Computed values

Within r²SCAN, C5MoTi2Zr2 (#160) (remark: doubtful: it includes the strain energy of another functional's geometry) is found to have an enthalpy of formation of -0.8 eV per atom.